ordered Mg0.25Cd0.5Hg0.25S in No. 156, on the lattice of MgCd2HgSe4 / r2SCAN / calculated Eg 0.93 eV
C18H14O2Se2 in P-1 / HSE06+D3 / calculated Eg 1.39 eV
TaPt6Sn in P4/mmm / HSE12s+SOC / calculated Eg 0.00 eV
Sc3AlN4 in Cmmm / HSE06 / calculated Eg 1.31 eV
orthorhombic perovskite InBiO3 in No. 33 / AM05 / calculated Eg 2.84 eV
NbMoS4 in R3m, at 1.5 GPa / OFR2 / calculated Eg 0.00 eV
MoSiGe in P3212, -0.75% biaxial strain in the (11-20) plane / HSE06 / calculated Eg 0.50 eV
Al2WZr2 in No. 127, on the lattice of Zr2WSi2 / vdW-DF3-opt1 / calculated Eg 0.00 eV
K2NiF4-type Ca2GeO4 in I4/mmm, +0.75% biaxial strain in the (100) plane / LDA / calculated Eg 3.15 eV
Hf3WSc3N8 in No. 166 / HSE06 / calculated Eg 0.00 eV
monoclinic YHO2 / HSE06 / calculated Eg 5.82 eV
Al2V3Mo2 in C2/m, on the lattice of Hf2V3Mo2 / HSE12s / calculated Eg 0.00 eV